Within HSE06 hybrid DFT, interstitially incorporated H at the SiO2/Si(110) boundary, graded interface structure (sheet concentration of 1.59×10¹⁴ atoms/cm²) (remark: another sort of site lies lower; energies inside the oxide are probably several eV too high; an idealized interface; this method failed its lab check) is found to have an energy relative to the main interface site (as an interstitial, in the interior of Si) of 0.81 eV, an energy relative to the main interface site (in place of O, in the interface) of -0.51 eV, an energy relative to the main interface site (as an interstitial, in the interface) of 0.00 eV and an energy relative to the main interface site (as an interstitial, in the interior of SiO2) of 1.33 eV.
Zn_Ga at the Pt(001)/GaN(0001) interface (sheet concentration of 1.42×10¹⁴ atoms/cm²) was studied in HSE06 hybrid DFT (remark: a lone dopant may differ; an idealized interface; the same calculation in r2SCAN failed its lab check on Si and Ge), where its energy relative to the main interface site (in place of Ga, in the interior of GaN) equals 0.98 eV, its energy relative to the main interface site (in place of Ga, in the third atomic layer of GaN) equals 0.34 eV and its energy relative to the main interface site (in place of Ga, in the first atomic layer of GaN) equals 0.00 eV.
Within r2SCAN meta-GGA, Al in place of Ge or Si at the interface of Ge on Si(110) (1.59×10¹⁴ per cm²) is found to have an energy relative to the main interface site (in place of Si, in the interior of Si) of 0.58 eV, an energy relative to the main interface site (in place of Si, in the fifth atomic layer of Si) of 0.56 eV, an energy relative to the main interface site (in place of Si, in the third atomic layer of Si) of 0.50 eV, an energy relative to the main interface site (in place of Si, in the second atomic layer of Si) of 0.46 eV, an energy relative to the main interface site (in place of Si, in the first atomic layer of Si) of 0.32 eV and an energy relative to the main interface site (in place of Ge, in the first atomic layer of Ge) of 0.12 eV.
Bi on the shared Ge/Si sublattice at the interface of C49-TiSi2(010) with Si0.5Ge0.5(001) (sheet concentration of 1.62×10¹⁴ atoms/cm²) was studied in r2SCAN meta-GGA (remark: a lone dopant may differ; an idealized interface; this method failed its lab check), where its energy relative to the main interface site (in place of Si, in the interior of C49-TiSi2) equals 2.93 eV.
Within r2SCAN meta-GGA, C_Si at the NiSi(212)/Si(001) interface (sheet concentration of 1.69×10¹⁴ atoms/cm²) (remark: another sort of site lies lower; the contact is strongly strained; an idealized interface; this method failed its lab check) is found to have an energy relative to the main interface site (in place of Si, in the interior of Si) of 0.33 eV, an energy relative to the main interface site (in place of Si, in the seventh atomic layer of Si) of 0.23 eV, an energy relative to the main interface site (in place of Si, in the third atomic layer of Si) of 0.00 eV, an energy relative to the main interface site (as an interstitial, in the interface) of 0.15 eV, an energy relative to the main interface site (in place of Si, in the second atomic layer of Si) of 0.19 eV and an energy relative to the main interface site (in place of Si, in the first atomic layer of Si) of 0.39 eV.
Within r2SCAN meta-GGA, arsenic replacing silicon at the interface between Pt2Si(001) and Si(001) (sheet concentration of 1.69×10¹⁴ atoms/cm²) (remark: the contact is strongly strained; an idealized interface; this method failed its lab check) is found to have an energy relative to the main interface site (in place of Pt, in the interior of Pt2Si) of 1.57 eV and an energy relative to the main interface site (in place of Si, in the interior of Pt2Si) of 1.57 eV.
O as an interstitial at the interface of WSi2(110) on Si(111) (1.95×10¹⁴ per cm²) was studied in r2SCAN meta-GGA (remark: another sort of site lies lower; the contact is strongly strained; an idealized interface; this method failed its lab check), where its energy relative to the main interface site (as an interstitial, in the interior of Si) equals 0.69 eV, its energy relative to the main interface site (in place of Si, in the second atomic layer of Si) equals -0.42 eV, its energy relative to the main interface site (as an interstitial, in the interface) equals 0.00 eV, its energy relative to the main interface site (as an interstitial, in the interior of WSi2) equals 5.17 eV and its energy relative to the main interface site (in place of W, in the interior of WSi2) equals 3.82 eV.
NiSi2(111) contact to Si(111) in the type-B epitaxial orientation, with carbon substituted for silicon at the interface (sheet concentration of 1.95×10¹⁴ atoms/cm²) was studied in r2SCAN meta-GGA (remark: another sort of site lies lower; a lone dopant may differ; an idealized interface; this method failed its lab check), where its energy relative to the main interface site (in place of Si, in the interior of Si) equals -0.02 eV, its energy relative to the main interface site (in place of Si, in the sixth atomic layer of Si) equals -0.01 eV, its energy relative to the main interface site (in place of Si, in the third atomic layer of Si) equals 0.02 eV, its energy relative to the main interface site (in place of Si, in the second atomic layer of Si) equals 0.01 eV, its energy relative to the main interface site (in place of Si, in the first atomic layer of Si) equals 0.00 eV and its energy relative to the main interface site (as an interstitial, in the interior of NiSi2) equals 1.69 eV.
Within r2SCAN meta-GGA, substitutional S on the Ge site at the GaAs/Ge(110) interface (sheet concentration of 1.46×10¹⁴ atoms/cm²) (remark: another sort of site lies lower) is found to have an energy relative to the main interface site (in place of Ge, in the interior of Ge) of 0.49 eV, an energy relative to the main interface site (as an interstitial, in the interior of Ge) of 0.37 eV, an energy relative to the main interface site (in place of Ge, in the fourth atomic layer of Ge) of 0.56 eV, an energy relative to the main interface site (in place of Ge, in the second atomic layer of Ge) of 0.40 eV and an energy relative to the main interface site (in place of Ge, in the first atomic layer of Ge) of 0.00 eV.
Within r2SCAN meta-GGA, Se replacing Si at the interface between Si(001) and SiO2, abrupt interface structure (sheet concentration of 1.69×10¹⁴ atoms/cm²) (remark: another sort of site lies lower; energies inside the oxide are probably several eV too high; a lone dopant may differ; an idealized interface; this method failed its lab check) is found to have an energy relative to the main interface site (in place of Si, in the interior of Si) of 0.73 eV, an energy relative to the main interface site (in place of Si, in the sixth atomic layer of Si) of 0.79 eV, an energy relative to the main interface site (in place of Si, in the third atomic layer of Si) of 0.22 eV, an energy relative to the main interface site (in place of Si, in the second atomic layer of Si) of 0.00 eV, an energy relative to the main interface site (in place of Si, in the first atomic layer of Si) of 3.18 eV and an energy relative to the main interface site (in place of O, in the interface) of -0.95 eV.
Al_Si at the PdSi(001)/Si(111) interface (sheet concentration of 1.3×10¹⁴ atoms/cm²) was studied in r2SCAN meta-GGA (remark: an idealized interface; this method failed its lab check), where its energy relative to the main interface site (in place of Si, in the interior of PdSi) equals 0.14 eV.
the AlN/GaN(0001) heterostructure with an interfacial N atom replaced by C (sheet concentration of 2.85×10¹⁴ atoms/cm²) was studied in r2SCAN meta-GGA, where its energy relative to the main interface site (in place of N, in the interior of GaN) equals 0.03 eV, its energy relative to the main interface site (in place of N, in the sixth atomic layer of GaN) equals 0.01 eV, its energy relative to the main interface site (in place of N, in the fourth atomic layer of GaN) equals 0.00 eV, its energy relative to the main interface site (in place of N, in the second atomic layer of GaN) equals 0.00 eV, its energy relative to the main interface site (in place of N, in the first atomic layer of AlN) equals 0.89 eV and its energy relative to the main interface site (in place of N, in the interior of AlN) equals 1.19 eV.
Within r2SCAN meta-GGA, Sn in place of Ga at the interface of Au(001) on GaAs(001) (1.56×10¹⁴ per cm²) (remark: a lone dopant may differ; an idealized interface; this method failed its lab check on Si and Ge) is found to have an energy relative to the main interface site (in place of Ga, in the interior of GaAs) of 1.29 eV, an energy relative to the main interface site (in place of Ga, in the seventh atomic layer of GaAs) of 1.05 eV, an energy relative to the main interface site (in place of Ga, in the third atomic layer of GaAs) of 0.53 eV and an energy relative to the main interface site (in place of Ga, in the first atomic layer of GaAs) of 0.00 eV.
Bi_Si at the NiSi(010)/Si(001) interface (sheet concentration of 1.69×10¹⁴ atoms/cm²) was studied in r2SCAN meta-GGA (remark: an idealized interface; this method failed its lab check), where its energy relative to the main interface site (in place of Si, in the interior of Si) equals 0.88 eV, its energy relative to the main interface site (in place of Si, in the seventh atomic layer of Si) equals 0.79 eV, its energy relative to the main interface site (in place of Si, in the third atomic layer of Si) equals 0.38 eV, its energy relative to the main interface site (in place of Si, in the second atomic layer of Si) equals 0.23 eV, its energy relative to the main interface site (in place of Si, in the first atomic layer of Si) equals 0.00 eV and its energy relative to the main interface site (in place of Si, in the interior of NiSi) equals 1.69 eV.
C49-TiSi2(010)/Si(001) interface with interstitial H (sheet concentration of 1.69×10¹⁴ atoms/cm²) was studied in HSE06 hybrid DFT (remark: another sort of site lies lower; the contact is strongly strained; an idealized interface; the same calculation in r2SCAN failed its lab check), where its energy relative to the main interface site (as an interstitial, in the interior of Si) equals 1.64 eV, its energy relative to the main interface site (as an interstitial, in the interface) equals -0.03 eV and its energy relative to the main interface site (as an interstitial, in the interior of C49-TiSi2) equals 0.94 eV.
Within r2SCAN meta-GGA, Ga in place of Ge or Si at the interface of Si0.5Ge0.5 on Ge(001) (1.55×10¹⁴ per cm²) (remark: the alloy is an ordered stand-in) is found to have an energy relative to the main interface site (in place of Ge, in the interior of Ge) of -0.03 eV, an energy relative to the main interface site (in place of Ge, in the sixth atomic layer of Ge) of -0.02 eV, an energy relative to the main interface site (in place of Ge, in the third atomic layer of Ge) of 0.00 eV, an energy relative to the main interface site (in place of Ge, in the second atomic layer of Ge) of 0.01 eV, an energy relative to the main interface site (in place of Ge, in the first atomic layer of Ge) of 0.06 eV and an energy relative to the main interface site (in place of Ge, in the first atomic layer of Si0.5Ge0.5) of 0.08 eV.
Within HSE06 hybrid DFT, Co_Ti substitutional defect at the C54 TiSi2(111)/Si(001) interface (sheet concentration of 1.12×10¹⁴ atoms/cm²) (remark: an idealized interface; the same calculation in r2SCAN failed its lab check) is found to have an energy relative to the main interface site (in place of Ti, in the second atomic layer of C54-TiSi2) of 0.00 eV and an energy relative to the main interface site (in place of Ti, in the interior of C54-TiSi2) of 1.60 eV.
C_Ge at the TiGe2(010)/Ge(001) interface (sheet concentration of 1.24×10¹⁴ atoms/cm²) was studied in r2SCAN meta-GGA (remark: another sort of site lies lower; the contact is strongly strained; an idealized interface; this method failed its lab check), where its energy relative to the main interface site (in place of Ge, in the interior of Ge) equals 1.73 eV, its energy relative to the main interface site (in place of Ge, in the seventh atomic layer of Ge) equals 1.68 eV, its energy relative to the main interface site (in place of Ge, in the third atomic layer of Ge) equals 1.07 eV, its energy relative to the main interface site (in place of Ge, in the first atomic layer of Ge) equals 1.40 eV, its energy relative to the main interface site (in place of Ge, in the first atomic layer of TiGe2) equals 0.00 eV and its energy relative to the main interface site (in place of Ge, in the second atomic layer of TiGe2) equals 0.64 eV.
Se_Si at the Y3Si5(0001)/Si(111) interface (sheet concentration of 1.3×10¹⁴ atoms/cm²) was studied in r2SCAN meta-GGA (remark: a lone dopant may differ; an idealized interface; this method failed its lab check), where its energy relative to the main interface site (in place of Si, in the interior of Si) equals 1.66 eV, its energy relative to the main interface site (in place of Si, in the sixth atomic layer of Si) equals 1.64 eV, its energy relative to the main interface site (in place of Si, in the third atomic layer of Si) equals 1.54 eV, its energy relative to the main interface site (in place of Si, in the first atomic layer of Si) equals 0.55 eV, its energy relative to the main interface site (in place of Si, in the second atomic layer of Y3Si5) equals 0.00 eV and its energy relative to the main interface site (in place of Si, in the interior of Y3Si5) equals -0.99 eV.
B in place of Si at the interface of WSi2(110) on Si(111) (1.95×10¹⁴ per cm²) was studied in r2SCAN meta-GGA (remark: the contact is strongly strained; a lone dopant may differ; an idealized interface; this method failed its lab check), where its energy relative to the main interface site (in place of Si, in the interior of WSi2) equals 1.60 eV.
Ga replacing Si at the interface between Si(111) and SiO2, abrupt interface structure (sheet concentration of 1.95×10¹⁴ atoms/cm²) was studied in HSE06 hybrid DFT (remark: a nearly equal site gives another shift; energies inside the insulator are largely the cost of charging the slab; an idealized interface; this method failed its lab check), where its energy relative to the main interface site (in place of Si, in the interior of Si) equals 0.23 eV, its energy relative to the main interface site (in place of Si, in the third atomic layer of Si) equals 0.00 eV and its energy relative to the main interface site (in place of Si, in the second atomic layer of Si) equals 0.07 eV.
O-for-As substitution at the Pt/GaAs interface, Pt(001) on GaAs(001) (sheet concentration of 1.56×10¹⁴ atoms/cm²) was studied in r2SCAN meta-GGA (remark: a lone dopant may differ; an idealized interface; this method failed its lab check on Si and Ge), where its energy relative to the main interface site (in place of As, in the interior of GaAs) equals 1.55 eV, its energy relative to the main interface site (in place of As, in the eighth atomic layer of GaAs) equals 1.42 eV, its energy relative to the main interface site (in place of As, in the fourth atomic layer of GaAs) equals 0.84 eV and its energy relative to the main interface site (in place of As, in the second atomic layer of GaAs) equals 0.00 eV.
Within HSE06 hybrid DFT, Sb_N at the Pt(311)/GaN(10-10) interface (sheet concentration of 2.02×10¹⁴ atoms/cm²) (remark: a nearly equal site gives another shift; a lone dopant may differ; an idealized interface; the same calculation in r2SCAN failed its lab check on Si and Ge) is found to have an energy relative to the main interface site (in place of N, in the interior of GaN) of 6.94 eV, an energy relative to the main interface site (in place of N, in the third atomic layer of GaN) of 4.92 eV and an energy relative to the main interface site (in place of N, in the interface) of 0.00 eV.
Co in place of W at the interface of WSi2(110) on Si(001) (1.12×10¹⁴ per cm²) was studied in r2SCAN meta-GGA (remark: another sort of site lies lower; an idealized interface; this method failed its lab check), where its energy relative to the main interface site (as an interstitial, in the interior of Si) equals 2.30 eV, its energy relative to the main interface site (as an interstitial, in the interface) equals -0.37 eV, its energy relative to the main interface site (in place of W, in the second atomic layer of WSi2) equals 0.00 eV and its energy relative to the main interface site (in place of W, in the interior of WSi2) equals 1.41 eV.
Within HSE06 hybrid DFT, Sb in place of Si at the interface of MoSi2(001) on Si(110) (1.59×10¹⁴ per cm²) (remark: the contact is strongly strained; an idealized interface; the same calculation in r2SCAN failed its lab check) is found to have an energy relative to the main interface site (in place of Si, in the interior of Si) of 1.10 eV, an energy relative to the main interface site (in place of Si, in the second atomic layer of Si) of 0.18 eV, an energy relative to the main interface site (in place of Si, in the first atomic layer of Si) of 0.00 eV and an energy relative to the main interface site (in place of Si, in the interior of MoSi2) of 1.75 eV.
the Si0.75Ge0.25/Si(110) heterostructure with an interfacial Ge or Si atom replaced by S (sheet concentration of 1.19×10¹⁴ atoms/cm²) was studied in r2SCAN meta-GGA (remark: the alloy is an ordered stand-in), where its energy relative to the main interface site (in place of Ge, in the first atomic layer of Si0.75Ge0.25) equals 0.00 eV, its energy relative to the main interface site (in place of Ge, in the second atomic layer of Si0.75Ge0.25) equals 0.00 eV, its energy relative to the main interface site (as an interstitial, in the interior of Si0.75Ge0.25) equals 0.10 eV and its energy relative to the main interface site (in place of Ge, in the interior of Si0.75Ge0.25) equals -0.03 eV.
Within r2SCAN meta-GGA, Si in place of In at the interface of Au(001) on InP(001) (1.43×10¹⁴ per cm²) (remark: a nearly equal site gives another shift; an idealized interface; this method failed its lab check on Si and Ge) is found to have an energy relative to the main interface site (in place of In, in the interior of InP) of 0.65 eV, an energy relative to the main interface site (in place of In, in the seventh atomic layer of InP) of 0.50 eV, an energy relative to the main interface site (in place of In, in the third atomic layer of InP) of 0.00 eV and an energy relative to the main interface site (in place of In, in the first atomic layer of InP) of 0.09 eV.
Pt in place of Au at the interface of Au(001) on GaAs(001) (1.56×10¹⁴ per cm²) was studied in r2SCAN meta-GGA (remark: an idealized interface; this method failed its lab check on Si and Ge), where its energy relative to the main interface site (in place of Au, in the first atomic layer of Au) equals 0.00 eV, its energy relative to the main interface site (in place of Au, in the second atomic layer of Au) equals 0.39 eV and its energy relative to the main interface site (in place of Au, in the interior of Au) equals 0.34 eV.
S_Ge at the NiGe(010)/Ge(001) interface (sheet concentration of 1.55×10¹⁴ atoms/cm²) was studied in HSE06 hybrid DFT (remark: an idealized interface; the same calculation in r2SCAN failed its lab check), where its energy relative to the main interface site (in place of Ge, in the interior of Ge) equals 1.97 eV, its energy relative to the main interface site (in place of Ge, in the third atomic layer of Ge) equals 1.09 eV, its energy relative to the main interface site (in place of Ge, in the first atomic layer of NiGe) equals 0.00 eV and its energy relative to the main interface site (in place of Ge, in the interior of NiGe) equals 0.88 eV.
Ge occupying the Si site at the SiO2/Si(001) boundary, rough model (sheet concentration of 1.69×10¹⁴ atoms/cm²) was studied in r2SCAN meta-GGA (remark: energies inside the oxide are probably several eV too high; an idealized interface; this method failed its lab check), where its energy relative to the main interface site (in place of O, in the interior of SiO2) equals 3.28 eV.
Within HSE06 hybrid DFT, Co in place of Ni at the interface of NiSi(010) on Si(001) (1.69×10¹⁴ per cm²) (remark: an idealized interface; the same calculation in r2SCAN failed its lab check) is found to have an energy relative to the main interface site (in place of Ni, in the second atomic layer of NiSi) of 0.04 eV, an energy relative to the main interface site (in place of Ni, in the third atomic layer of NiSi) of 0.00 eV and an energy relative to the main interface site (in place of Ni, in the interior of NiSi) of 0.09 eV.
Te in place of Si at the interface of C54-TiSi2(111) on Si(001) (1.12×10¹⁴ per cm²) was studied in r2SCAN meta-GGA (remark: an idealized interface; this method failed its lab check), where its energy relative to the main interface site (in place of Si, in the interior of Si) equals 1.95 eV, its energy relative to the main interface site (in place of Si, in the seventh atomic layer of Si) equals 1.85 eV, its energy relative to the main interface site (in place of Si, in the third atomic layer of Si) equals 0.45 eV, its energy relative to the main interface site (in place of Si, in the second atomic layer of Si) equals 0.35 eV, its energy relative to the main interface site (in place of Si, in the first atomic layer of Si) equals 0.00 eV and its energy relative to the main interface site (in place of Si, in the second atomic layer of C54-TiSi2) equals 0.25 eV.